cubic HfN in Fm-3m by optB86b-vdW on r2SCAN geometries -> formation energy -1.88 eV per atom [measured: formation enthalpy = -369.3 kJ/mol, or -1.914 eV/atom (298 K)]
a Ga dangling bond (backed by three N) near the interface of SiO2 on the polar faces of GaN, 0.7 Å into the GaN from interface 1, the Ga face, (0001), of GaN against SiO2, total charge 0, reaction: among the atoms of Ga• + HCl, a step that breaks O-H and forms Ga-Cl by HSE06 (remark: one path at one site in one model; an end point may not be fully relaxed; not checked against measurements) -> energy of the initial state relative to the neutral dangling bond alone and HCl in the gas -0.14 eV, reaction energy from separated reactants to separated products 0.80 eV
gaseous Fe(acac)⁻, quintet, anion of: (acetylacetonato)iron by PBE0-D3(BJ)//ωB97X-D3(BJ) (remark: the triplet is spin-contaminated, so the true gap may differ much) -> electronic energy of the triplet relative to the quintet 0.08 eV
clean Cu(111) surface, tetrakis(dimethylamido)hafnium adsorbed on a full inhibitor layer of butyl(dimethylamino)dimethylsilane (bound by SiMe2(nBu)(NMe2) → SiC8H20N* + ½ H2; 1.3 per nm²), less one molecule per cell,, 1.48 nm² periodic slab model by transition-state theory on r2SCAN+rVV10 (remark: not checked against measurements; with estimated vibrations) -> Arrhenius activation energy of molecular desorption (250 °C) 1.38 eV, log10 of the prefactor of molecular desorption in s⁻¹ (250 °C) 22.3, log10 of the rate constant of molecular desorption in s⁻¹ (150 °C) 5.9, log10 of the rate constant of molecular desorption in s⁻¹ (250 °C) 9.0, log10 of the rate constant of molecular desorption in s⁻¹ (350 °C) 11.1
SiClF2 adsorbed on Si-terminated NiSi2(111) by optB88-vdW//rev-vdW-DF2 (remark: the same calculation in rev-vdW-DF2 missed its lab check) -> formation energy (against HF(g), SiH4(g), HCl(g) and H2(g)) -4.21 eV
clean Pt(111) surface, one impact of a neutral 6.8 eV Xe atom, 30° off normal, 0 K slab, initial line of flight 2.00 and 1.15 Å from two Pt atoms of the top layer, depth z positive into the slab from the outermost host atom by r2SCAN molecular dynamics (remark: one trajectory, not a mean) -> depth of the projectile (at 160.7 fs) -1.92 Å, depth of the projectile (at 190.7 fs) -2.36 Å, depth of the projectile (at 220.7 fs) -2.84 Å, depth of the projectile (at 280.7 fs) -3.81 Å, depth of the projectile (at 310.7 fs) -4.28 Å
interstitial carbon near the 4H-SiC(11-20)/SiO2 interface, at a depth of 4.7 Å in amorphous SiO2 from interface 1, first shell of 2 O + 1 Si for defect charge +2 and 1 O + 2 Si for -2 by TASK (remark: one site in one model; one charge is only metastable; includes a wider rearrangement of the stack; not converged with the cell's size; the same calculation in HSE06 missed its lab check) -> transition level above valence band of 4H-SiC (0/-1) 3.00 eV
tetragonal P42/nmc ZrO2, epitaxial constraint: polar phase (101), biaxial strain -3%, orientation chosen by lowest energy for this phase by PBEsol (remark: the same calculation in r2SCAN+rVV10 missed its lab check) -> mean static permittivity (at fixed strain) 36.6, static permittivity normal to the film (at fixed strain, with its fourfold axis at about 45° to the film's normal) 39.5, lowest principal static permittivity (at fixed strain) 18.8, middle principal static permittivity (at fixed strain) 38.5, highest principal static permittivity (at fixed strain) 52.5
one adsorbed Ru atom at a B-type step (triangular, {111}-like step face) on Ru(0001) by r2SCAN+rVV10 (remark: this method missed its lab check on metal adatoms; the program warned about an electronic state; functionals disagree on its spin; the slab's magnetism may be an artefact) -> adsorption energy at the step's foot, from the free atom (negative if bound) -5.861 eV
vacant O site at the 180° domain wall lying in the (100) plane of the polar o-phase (Pca2₁) of HfO2, 4-coordinate O site, defect at (0.25, 0.25, 0.25) of the nonpolar prototype cell, charge state +2, one per 51 Å² of a wall that preserves the tetragonal pattern and polar-layer registry by r2SCAN on r2SCAN+rVV10 geometries (remark: not checked against measurements; the fixed cell favours places midway through a step; uncorrected for its images' field, which can attract the wall) -> binding energy to the wall (positive if they attract) 0.287 eV
4H-SiC in P63mc, interstitial N, with the pure elements as reservoirs by HSE06 (remark: a lower state may be missing; not checked against measurements) -> formation energy with Fermi level in mid gap 4.06 eV, most stable charge with Fermi level in mid gap 0.00 e, formation energy with Fermi level at valence band top (charge +2) 3.03 eV, formation energy with Fermi level at valence band top (charge +1) 3.14 eV, formation energy with Fermi level at valence band top (charge 0) 4.06 eV, formation energy with Fermi level at valence band top (charge -1) 6.11 eV
the reaction Al(CH3CH(CH2)CH3)(CH2CHCH2)* → Al(CH3CH(CH2)CH3)* + CH2CHCH2* on Al/Ni-terminated NiAl(110) by r2SCAN+rVV10//rev-vdW-DF2 (remark: the same calculation in rev-vdW-DF2 missed its lab check; no saddle was found on the path) -> energy of the proposed path's top above the adsorbed reactant 0.11 eV
ethylenediamine-assisted hydrolysis of the Si–N bond in the silicon nitride cluster model Si(OH)3-NHSiH3 in aqueous solution, microsolvated by 3 extra waters, 1 mol/L etchant, associative route by LC-ωPBE-D3(BJ)/SMD//B3LYP-D4 (remark: this method missed its lab check) -> Gibbs energy of the reactant complex relative to the separated reactants (25 °C) 1.1 kJ/mol, Gibbs energy of the first transition state relative to the separated reactants (Si-O forms and H transfer, 25 °C) 52.9 kJ/mol, Gibbs energy of the first intermediate relative to the separated reactants (adduct, 25 °C) 33.0 kJ/mol, Gibbs energy of the second transition state relative to the separated reactants (H transfer, 25 °C) 62.8 kJ/mol, Gibbs energy of the second intermediate relative to the separated reactants (adduct, 25 °C) 25.1 kJ/mol, Gibbs energy of the third transition state relative to the separated reactants (Si-N breaks, 25 °C) 30.6 kJ/mol
short-circuited MIM structure (insulator: wurtzite AlN(0001), electrodes: CoAl(110)), 8 cation planes thick, CsCl-type CoAl strained to fit the film, abrupt single-domain model, at the interface that the polarization points away from by r2SCAN+rVV10 (remark: not checked against measurements) -> areal density of contacts from the film's N to the electrode's Co 7.2 per nm², shortest length of contacts from the film's N to the electrode's Co 2.06 Å, mean length of contacts from the film's N to the electrode's Co 2.14 Å, areal density of contacts from the film's N to the electrode's Al 4.8 per nm², shortest length of contacts from the film's N to the electrode's Al 2.07 Å, mean length of contacts from the film's N to the electrode's Al 2.07 Å
single gas-phase pair of neutral Mo and Ba atoms, lowest-lying state found, central collision (b = 0), energy in the centre-of-mass frame by scalar-relativistic MP2 (remark: not checked against measurements; less sure, as one determinant describes the pair poorly) -> distance of closest approach (at 1 eV) 2.115 Å, distance of closest approach (at 3 eV) 1.922 Å
Rh(cod)Cp adsorbed on Rh(111) precovered with 5.7 NH per nm², 1.57 nm² cell, cod: 1,5-cyclooctadiene by rev-vdW-DF2 (remark: this method missed its lab check on clean surfaces; it binds differently on the clean surface) -> change in adsorption energy from the clean surface (positive if weaker) 0.50 eV
amorphous Ga-Zn mixed oxide with a molar Ga-to-Zn ratio of 5:1, O atom (bonded to 2 Ga and 1 Zn; 2.84 Å from the defect) at an O vacancy holding one H (charge +1; as H on metal; the missing O was bonded to 3 Ga; nearest metals Ga at 2.0 Å, Ga at 2.4 Å, Ga at 2.5 Å, Ga at 3.1 Å and Zn at 3.5 Å) by r²SCAN (remark: such values missed their lab check; a learned potential made the glass; the sign means little, as η is near 1) -> quadrupole coupling C_Q of ¹⁷O -3.65 MHz, field-gradient asymmetry η 0.96
H–O bond cleavage in adsorbed OH, leaving H* and O*, on tetragonal WSi2(112) with Si termination by optB88-vdW//rev-vdW-DF2 (remark: not checked against measurements; the surface itself rearranges) -> reaction energy (each species adsorbed separately) -0.19 eV
low-density amorphous structure of InGaZnO4 at 5.53 grams per cubic centimetre, O atom (bonded to 1 In, 1 Ga and 1 Zn; 3.78 Å from the defect) at interstitial H (charge -1; as a hydroxyl; nearest metals Zn at 2.4 Å, Zn at 2.5 Å, Zn at 2.6 Å, In at 3.3 Å and Ga at 3.4 Å) by r²SCAN (remark: not checked against measurements; a learned potential made the glass; it may ionize in a larger cell; metals trap two of the electrons, and in HSE06 such forms are almost never as stable as charge +1; includes a lasting rearrangement of the glass; without the cell's charged background, about 0.2 eV higher per unit of positive charge; with the core hole its sign may differ) -> initial-state O 1s binding-energy shift (relative to its element's mean in the defect-free film) -0.67 eV, initial-state O 1s binding-energy shift (relative to the same atom without the defect) -0.25 eV
the aqueous cleavage of the Si-O bond of SiF3-OSiH3 (a cluster model of SiO2) by water (helped by NH4⁺), 3 further explicit waters, etchant at 1 mol/L, associative path by LC-ωPBE-D3(BJ)/SMD//B3LYP-D4 (remark: this method missed its lab check; the change with temperature is unreliable) -> log10 of the Eyring rate per bond in s⁻¹ (80 °C, 1 mol/L of etchant) 4.3
gaseous ZrCl2(NH2)2, name: diamidodichlorozirconium by ωB97X-D3(BJ) -> zero-point energy 1.409 eV
amorphous Ga-Zn mixed oxide with a molar Ga-to-Zn ratio of 1:1, O atom (bonded to 2 Ga and 1 Zn; 1.91 Å from the defect) at interstitial H (charge -1; as a hydroxyl; nearest metals Ga at 2.4 Å, Zn at 2.4 Å, Ga at 2.7 Å, Ga at 2.8 Å and Ga at 2.8 Å) by LAK on r2SCAN geometries (remark: such values missed their lab check; a learned potential made the glass; metals trap two of the electrons, and in HSE06 such forms are almost never as stable as charge +1; includes a lasting rearrangement of the glass) -> quadrupole coupling C_Q of ¹⁷O 3.62 MHz
CH* on Co/Si-terminated CoSi2(110), periodic surface cell of 1.21 square nanometres by RPBE//rev-vdW-DF2 (remark: not checked against measurements; the surface itself rearranges; lies above a mixture of thinner and denser layers in rev-vdW-DF2) -> mean formation energy per adsorbate (7.4 per nm², against CH4(g) and H2(g)) 1.70 eV
gas-phase dissociative electron attachment e⁻ + Co(CO)(NO)(SMe2) → Co(NO)(SMe2)⁻ + CO by PBE0-D3(BJ)//ωB97X-D3(BJ) (remark: not checked against measurements) -> thermochemical threshold energy at 0 K 1.45 eV